Calculated properties

Ca11Sb10 [I4/mmm], Mössbauer signal from 121Sb nuclei
functional: r2SCAN+rVV10
mean IS (vs. InSb): 0.28 mm/s

BaLa2CrO5 [Immm]
functional: r2SCAN+U
calculated density: 6.35 g cm⁻³